cubic Re2MoTi [Fm-3m, cubic] | r²SCAN | magnetic moment per atom: 0.00 μB/atom
triclinic MgCu23O24 [P-1, triclinic] | r2SCAN+U | magnetic moment per atom: 0.00 μB/atom
Sr6P3N [R-3c] | r²SCAN | magnetic moment per atom: 0.00 μB/atom
cubic RhFe3 [Fm-3m, cubic] | r²SCAN | magnetic moment per atom: 2.40 μB/atom; vs experiment: Fe0.75Rh0.25 (alloy): saturation moment per atom 2.39 μB (0 K)
rhombohedral Sc2CO [R-3m, rhombohedral] | r²SCAN | magnetic moment per atom: 0.00 μB/atom
trigonal SnCrAsO6 [P312, trigonal] | r2SCAN+U | magnetic moment per atom: 0.00 μB/atom
Y2Ir2Ge [C2/c] | r²SCAN | magnetic moment per atom: 0.00 μB/atom
MnAg20Au15 [Pmm2] | r²SCAN (remark: the magnetic order is undecided) | magnetic moment per atom: 0.00 μB/atom